We ran PBEsol+SOC on Cr5RbS8 (C2/m) and found that its magnetic moment is 1.07 μB/atom. We ran revTPSS on IrNTe (P21/c) (remark: doubtful) and found that its harmonic average of the effective mass of holes over crystal directions is 0.738 mₑ. We ran PET-MAD-S 1.6 (machine-learned potential) on WNbTi2C3 (Cm) (+1.2% biaxial strain in the (001) plane) and found that its V/N is 11.8 Å^3/atom. We ran PBEsol on IrNb5 (C2/m) (remark: without LO-TO splitting) and found that its ω_max(Γ) is 250 cm⁻¹. When C6H5ClN2O2 (Pc) (at 2 GPa) is calculated with HSE06+D3(BJ), the calculated electronic band gap is 1.98 eV. When Al4CuIr2 (R-3m) (+1% biaxial strain in the (0001) plane) is calculated with PET-OMAD-S (machine-learned potential), the strain energy Es is 2.802 meV atom⁻¹ and the average in-plane normal stress (+ tensile, − compressive) is 3.063 GPa. When Na2AuCoO4 (Pm) is calculated with PBEsol, the magnetic moment is 0.00 μB/atom. We ran optB88-vdW on RhCa2 (Fm-3m) and found that its V/N is 26.8 Å^3/atom.